Simulation summary

(110)-oriented molybdenum with 7.2 × 10¹⁴ sulfur atoms/cm² added to its bare surface, recoil ejection of MoS from the surface, kick along the outward normal to the group MoS as a whole with ligands that it shared with its neighbours, which has 10 Mo-Mo, 1 Mo-S and 3 S-Mo bonds to the surface and whose Mo lies 1.72 Å below the highest atom, 0.84 nm² cell at 0 K, one trajectory after a recoil of 11.58 eV; r2SCAN molecular dynamics; attractive force drawing MoS back to the surface after 13.98 fs 5.13 eV/Å; attractive force drawing MoS back to the surface after 27.99 fs 4.12 eV/Å; attractive force drawing MoS back to the surface after 43.03 fs 2.77 eV/Å; attractive force drawing MoS back to the surface after 60.42 fs 2.28 eV/Å; attractive force drawing MoS back to the surface after 84.27 fs 2.00 eV/Å; attractive force drawing MoS back to the surface after 108.74 fs 1.46 eV/Å